1. Ba(AsF6)(BF4) in Pnma, (001) surface, ending in half a plane of F over 2 F, As, half a plane of F and 2 F, from the bulk band edges: hybrid DFT (HSE06) electron affinity 3.08 eV